1. a-InGaZnO4 containing one V_O, independent structural model 5 with 168 atoms: HSE06 (relaxed in HSE06) + transition-state theory with r2SCAN prefactors (remark: a learned potential made the glass; not checked against measurements; corrected for the glass's own relaxation) log10 diffusion coefficient (cm²/s) of the defect with charge +2 at T = 100 °C -17.6, log10 diffusion coefficient (cm²/s) of the defect with charge +2 at T = 200 °C -14.2, log10 diffusion coefficient (cm²/s) of the defect with charge +2 at T = 300 °C -12.0, log10 diffusion coefficient (cm²/s) of the defect with charge +2 at T = 400 °C -10.5
2. a-Ga2O3 with interstitial H, independent structural model 8 with 180 atoms: HSE06 + transition-state theory with r2SCAN prefactors (remark: a learned potential made the glass; the activation energy is too high, to judge by measurements) log10 diffusion coefficient (cm²/s) of the defect with charge +1 at T = 100 °C -19.1, log10 diffusion coefficient (cm²/s) of the defect with charge +1 at T = 200 °C -15.5, log10 diffusion coefficient (cm²/s) of the defect with charge +1 at T = 300 °C -13.1, log10 diffusion coefficient (cm²/s) of the defect with charge +1 at T = 400 °C -11.4
3. an O vacancy in amorphous Ga-Zn oxide (Ga:Zn = 1:5), 150-atom sample no. 1: DD-PBE0 + transition-state theory with r2SCAN prefactors (remark: a learned potential made the glass; not checked against measurements) log10 of the defect diffusion coefficient in cm²/s at 100 °C, with the Fermi level at the CBM and trapping at charge 0 -31.4, log10 of the defect diffusion coefficient in cm²/s at 200 °C, with the Fermi level at the CBM and trapping at charge 0 -25.0, log10 of the defect diffusion coefficient in cm²/s at 300 °C, with the Fermi level at the CBM and trapping at charge 0 -20.9, log10 of the defect diffusion coefficient in cm²/s at 400 °C, with the Fermi level at the CBM and trapping at charge 0 -18.0
4. vacant O site in amorphous In–Zn oxide (In:Zn = 1:2), independent structural model 6 with 156 atoms: DD-PBE0 + transition-state theory with r2SCAN prefactors (remark: a learned potential made the glass; not checked against measurements; the highest saddle's energy is only estimated) log10 of the defect diffusion coefficient in cm²/s at 400 °C, with the Fermi level at the CBM and trapping at charge 0 -10.2
5. vacant O site in amorphous In–Ga oxide (In:Ga = 1:5), independent structural model 5 with 180 atoms: HISS + transition-state theory with r2SCAN prefactors (remark: a learned potential made the glass; not checked against measurements) log10 of the defect diffusion coefficient in cm²/s at 100 °C, with the Fermi level at the CBM and trapping at charge 0 -36.4, log10 of the defect diffusion coefficient in cm²/s at 200 °C, with the Fermi level at the CBM and trapping at charge 0 -28.7, log10 of the defect diffusion coefficient in cm²/s at 300 °C, with the Fermi level at the CBM and trapping at charge 0 -23.7, log10 of the defect diffusion coefficient in cm²/s at 400 °C, with the Fermi level at the CBM and trapping at charge 0 -20.2
6. an O vacancy in amorphous In-Zn oxide (In:Zn = 1:5), 150-atom sample no. 2: r2SCAN + transition-state theory (remark: a learned potential made the glass; not checked against measurements; a lower path may be missing) log10 diffusion coefficient (cm²/s) of the defect with charge +2 at T = 100 °C -23.2, log10 diffusion coefficient (cm²/s) of the defect with charge +2 at T = 200 °C -18.4, log10 diffusion coefficient (cm²/s) of the defect with charge +2 at T = 300 °C -15.3, log10 diffusion coefficient (cm²/s) of the defect with charge +2 at T = 400 °C -13.1
7. H_i defect in amorphous In-Ga oxide, cation ratio In:Ga = 2:1, independent structural model 8 with 180 atoms: HSE06 + transition-state theory with r2SCAN prefactors (remark: a learned potential made the glass; the activation energy is too high, to judge by measurements) log10 diffusion coefficient (cm²/s) of the defect with charge +1 at T = 100 °C -19.5, log10 diffusion coefficient (cm²/s) of the defect with charge +1 at T = 200 °C -15.6, log10 diffusion coefficient (cm²/s) of the defect with charge +1 at T = 300 °C -13.1, log10 diffusion coefficient (cm²/s) of the defect with charge +1 at T = 400 °C -11.3
8. vacant O site in amorphous Ga–Zn oxide (Ga:Zn = 1:1), independent structural model 6 with 162 atoms: DD-PBE0 + transition-state theory with r2SCAN prefactors (remark: a learned potential made the glass; not checked against measurements) log10 diffusion coefficient (cm²/s) of the defect with charge +2 at T = 100 °C -24.0, log10 diffusion coefficient (cm²/s) of the defect with charge +2 at T = 200 °C -19.4, log10 diffusion coefficient (cm²/s) of the defect with charge +2 at T = 300 °C -16.5, log10 diffusion coefficient (cm²/s) of the defect with charge +2 at T = 400 °C -14.4
9. an O vacancy in amorphous In-Ga-Zn oxide (In:Ga:Zn = 2:1:2), 161-atom sample no. 2: DD-PBE0 + transition-state theory with r2SCAN prefactors (remark: a learned potential made the glass; not checked against measurements) log10 of the defect diffusion coefficient in cm²/s at 100 °C, with the Fermi level at the CBM and trapping at charge 0 -25.3, log10 of the defect diffusion coefficient in cm²/s at 200 °C, with the Fermi level at the CBM and trapping at charge 0 -20.1, log10 of the defect diffusion coefficient in cm²/s at 300 °C, with the Fermi level at the CBM and trapping at charge 0 -16.7, log10 of the defect diffusion coefficient in cm²/s at 400 °C, with the Fermi level at the CBM and trapping at charge 0 -14.3
10. interstitial H in amorphous In-Zn oxide (In:Zn = 1:1), 162-atom sample no. 1: HISS + transition-state theory with r2SCAN prefactors (remark: a learned potential made the glass; the activation energy is too high, to judge by measurements) log10 diffusion coefficient (cm²/s) of the defect with charge +1 at T = 100 °C -17.3, log10 diffusion coefficient (cm²/s) of the defect with charge +1 at T = 200 °C -13.8, log10 diffusion coefficient (cm²/s) of the defect with charge +1 at T = 300 °C -11.6, log10 diffusion coefficient (cm²/s) of the defect with charge +1 at T = 400 °C -10.1
11. H_i defect in amorphous In-Zn oxide, cation ratio In:Zn = 1:3, independent structural model 3 with 153 atoms: HSE06 + transition-state theory with r2SCAN prefactors (remark: a learned potential made the glass; the activation energy is too high, to judge by measurements) log10 diffusion coefficient (cm²/s) of the defect with charge +1 at T = 100 °C -21.0, log10 diffusion coefficient (cm²/s) of the defect with charge +1 at T = 200 °C -16.8, log10 diffusion coefficient (cm²/s) of the defect with charge +1 at T = 300 °C -14.0, log10 diffusion coefficient (cm²/s) of the defect with charge +1 at T = 400 °C -12.1
12. an O vacancy in amorphous In-Ga-Zn oxide (In:Ga:Zn = 1:3:6), 154-atom sample no. 4: DD-PBE0 + transition-state theory with r2SCAN prefactors (remark: a learned potential made the glass; not checked against measurements; corrected for the glass's own relaxation) log10 of the defect diffusion coefficient in cm²/s at 100 °C, with the Fermi level at the CBM and trapping at charge 0 -30.2, log10 of the defect diffusion coefficient in cm²/s at 200 °C, with the Fermi level at the CBM and trapping at charge 0 -24.0, log10 of the defect diffusion coefficient in cm²/s at 300 °C, with the Fermi level at the CBM and trapping at charge 0 -19.9, log10 of the defect diffusion coefficient in cm²/s at 400 °C, with the Fermi level at the CBM and trapping at charge 0 -16.9